Task: estimate the DFT (r2SCAN) result for the (010) surface of HfPtZn2 [Cmcm].
Answer: γ_surf 1.20 J/m2